Simulation summary

DFT-PBEsol run on ScAgHfS4 (Imma) finished: mean atomic volume = 21 Å³ per atom
HSE06+D3 run on C4H6O2S2 (P-1), at 3 GPa finished: calculated bandgap = 3.7 eV
DFT-PBEsol run on Li4Sr4Bi3Sb (I4mm), -0.75% uniaxial strain along [100] (remark: doubtful) finished: electron band mass = 0.14 mₑ
HSE06+D3(BJ) run on C6H18N8O6S2 (P-1) finished: calculated minimum vertical band gap = 4.292 eV
hybrid DFT (HSE06) run on TiNi5 (Cmmm), +1.5% biaxial strain in the (001) plane, other dimensions held finished: mean density of states in a window of roughly ±0.2 eV centred on E_F = 0.480 states/eV per atom, energy relative to the unstrained structure = 6.906 meV per atom, avg. in-plane stress (+ = tension) = 6.345 GPa
WC run on NiAu8In5 (Amm2) finished: mean density of states in a window of roughly ±0.4 eV centred on E_F = 0.346 states/eV per atom
MACE-MPA-0 (machine-learned potential) run on Hf2VCr2N5 (R3m) finished: mean atomic volume = 10 Å³ per atom
DFT (LDA) run on MnSiAl2 (I4/mmm) (remark: doubtful) finished: mean atomic volume = 13 Å³ per atom